DFT results

HSE06-D3(BJ)//r²SCAN+rVV10 gives the etch step (*Si)2SnCl2 → the surface without it + SnCl2(g) (SnCl2 leaving; once the site has reacted with 1 Cl2; Sn in place of the reacting Si atom) on Si(100)-(2×1), with one Cl on each dimer atom (1.18 nm² cell) (remark: includes the strain of a crowded layer; its k-points omit Γ, so the gap may be too wide) a computed thin-slab energy gap before the reaction step, taking surface states into account of 1.77 eV, a pre-reaction highest occupied energy level of the slab with respect to vacuum of -6.50 eV, a lowest unoccupied level of the slab relative to the vacuum level before reaction of -4.74 eV, a computed electronic gap of the thin product slab (surface states included, no gas-phase products present) of 1.39 eV, an E_HOMO of the reacted slab (E_vac = 0, any gas product removed) of -6.56 eV and a vacuum-referenced energy of the slab's lowest unoccupied state after reaction and desorption of any volatile product of -5.17 eV.

r²SCAN+rVV10 gives the etch step (*N)2(*NH)Ti(NH2) + HCl(g) → (*N)2(*NH)TiCl + NH3(g) (HCl replacing NH2; Ti in place of the reacting Si atom) on NH2/NH-terminated β-Si3N4(0001) (6.0 NH2/nm², 6.0 NH/nm²) (periodic slab with a lateral area of 1.50 nm²) (remark: the saddle covers only a later part of the step) a computed E_gap (thin slab, incl. surface states, TS) of 2.44 eV.

HSE06-D3(BJ)//r²SCAN+rVV10 gives the etch step (*O)3GeF + HF(g) + H2O(g) → (*O)2GeF2 + *OH + H2O(g) (HF breaking the Ge-O back bond, with H2O as the proton's relay; Ge in place of the reacting Si atom) on hydroxylated α-cristobalite SiO2(101) (4.9 OH/nm², single silanols) (periodic slab with a lateral area of 1.63 nm²) (remark: the saddle covers only a later part of the step) a computed E_gap (thin slab, incl. surface states, TS) of 7.09 eV.

HSE06-D3(BJ)//r²SCAN+rVV10 predicts that the etch step (*Ge)2(*GeBr)GeBr + HBr(g) → (*Ge)2GeBr2 + *GeHBr (HBr breaking the Ge-Ge dimer bond) on (100) germanium with a 2×1 dimer reconstruction and every dimer atom singly Br-terminated (periodic slab with a lateral area of 1.28 nm²) (remark: its k-points omit Γ, so the gap may be too wide) has a computed thin-slab energy gap before the reaction step, taking surface states into account of 1.64 eV, a pre-reaction highest occupied energy level of the slab with respect to vacuum of -6.29 eV, a lowest unoccupied level of the slab relative to the vacuum level before reaction of -4.66 eV, a computed E_gap (thin slab, incl. surface states, TS) of 1.20 eV and a computed energy gap Eg of the thin slab with its surface states after reaction, before product desorption of 1.62 eV.

HSE06-D3(BJ)//r²SCAN+rVV10 gives the etch step (*Si)SiF3 → *SiF + SiF2(g) (SiF2 leaving; once the site has reacted with 2 F2) on Si0.5Ge0.5(100)-(2×1):F (one F per dimer atom) (at the Si that starts bonded to F at 1.56, F at 1.58, F at 1.59 and Si at 2.34 Å, whose 1.59 Å bond breaks, whose 2.34 Å bond breaks, 1.22 nm² cell) (remark: its k-points omit Γ, so the gap may be too wide; may include the relief of strain in an etched pit; one random arrangement of the alloy) a computed electronic gap of the thin product slab (surface states included, no gas-phase products present) of 2.06 eV, an E_HOMO of the reacted slab (E_vac = 0, any gas product removed) of -7.48 eV and a vacuum-referenced energy of the slab's lowest unoccupied state after reaction and desorption of any volatile product of -5.42 eV.

HSE06-D3(BJ)//r²SCAN+rVV10 predicts that the etch step *Al + *NH2 + HF(g) + H2O(g) → *Al-F + H2O(g) + NH3(g) (HF turning NH2 into NH3, with H2O as the proton's relay) on AlN(0001), with NH2 on three in four of the top Al atoms and NH3 on the rest (1.00 nm² cell) (remark: one edge is a state of the slab's back; the polar slab has an unscreened field) has a computed thin-slab energy gap before the reaction step, taking surface states into account of 3.42 eV, a pre-reaction highest occupied energy level of the slab with respect to vacuum of -5.89 eV, a lowest unoccupied level of the slab relative to the vacuum level before reaction of -2.47 eV, a computed electronic gap of the thin product slab (surface states included, no gas-phase products present) of 3.25 eV, an E_HOMO of the reacted slab (E_vac = 0, any gas product removed) of -6.06 eV and a vacuum-referenced energy of the slab's lowest unoccupied state after reaction and desorption of any volatile product of -2.81 eV.

HSE06-D3(BJ)//r²SCAN+rVV10 predicts that the etch step (*C)3Si(OH) + HCl(g) → (*C)3SiCl + H2O(g) (HCl replacing OH) on SiC (4H polytype, (0001) surface, one OH on every top Si) (periodic slab with a lateral area of 0.98 nm²) (remark: on the hexagonally stacked one of this polytype's two terraces) has a computed thin-slab energy gap before the reaction step, taking surface states into account of 3.38 eV, a pre-reaction highest occupied energy level of the slab with respect to vacuum of -6.29 eV, a lowest unoccupied level of the slab relative to the vacuum level before reaction of -2.91 eV, a computed electronic gap of the thin product slab (surface states included, no gas-phase products present) of 3.37 eV, an E_HOMO of the reacted slab (E_vac = 0, any gas product removed) of -6.46 eV and a vacuum-referenced energy of the slab's lowest unoccupied state after reaction and desorption of any volatile product of -3.09 eV.